ZrSn₂S₄Se₂ (space group Cm) | r2SCAN+D3(BJ) | directionally averaged hole effective mass (harmonic mean) 0.451 m_0
cesium dibromoiodide (space group P6₃/mmc) | SCAN | directionally averaged hole effective mass (harmonic mean) 1.968 m_0
BaSr₂Ca₂Te₅ (space group C2/m) | r²SCAN | directionally averaged hole effective mass (harmonic mean) 0.383 m_0 | GH 22.20 GPa | VRH Young's modulus 55.06 GPa | maximum zone-centre vibrational frequency of the computational cell 173.4 1/cm | mixing energy relative to BaCa₄Te₅ and BaSr₄Te₅ in the C2/m structure 7.606 meV per atom | Poisson's ratio (Voigt–Reuss–Hill average) 0.240
RbCsSc2Se4 (space group P-6m2) | GGA-PBEsol | directionally averaged hole effective mass (harmonic mean) 0.448 m_0 | GH 25.78 GPa | VRH Young's modulus 64.38 GPa | C11 73.13 GPa | C12 26.20 GPa